DFT results

Cl on O's site in amorphous InGaZnO4 of low density (5.24 g/cm³) was studied in HSE06 (relaxed in HSE06) (remark: a learned potential made the glass; not checked against measurements; only 4 of 8 sites gave a value; a lower hop is often missed; one hop doesn't show how mobile it is; the sites that gave a value needn't be typical), where its standard deviation over sites of the lowest single-hop barrier (charge +1, Cl moves to another place) equals 0.93 eV.

Within HISS, V_O containing one H in amorphous In_3Al_1Zn_2O_x (remark: a learned potential made the glass; not checked against measurements; in r2SCAN it would probably ionise first at some sites) is found to have a standard deviation over sites of the lowest single-hop barrier (charge +1, H moves among the metals) of 0.60 eV and a standard deviation over sites of the lowest single-hop barrier (charge +1, from H on metal to a hydroxyl) of 0.45 eV.

interstitial H in amorphous Ga-Sn oxide (Ga:Sn = 1:1) was studied in DFT-HSE06 (remark: a learned potential made the glass; not checked against measurements; only 5 of 12 sites gave a value), where its standard deviation over sites of the lowest single-hop barrier (charge -1, from H on metal to a hydroxyl) equals 0.24 eV.

substitutional Cl at the O site in amorphous In2O3 was studied in DFT-HSE06 (remark: a learned potential made the glass; not checked against measurements; a lower hop is often missed; one hop doesn't show how mobile it is), where its standard deviation over sites of the lowest single-hop barrier (charge +1, Cl moves to another place) equals 0.34 eV.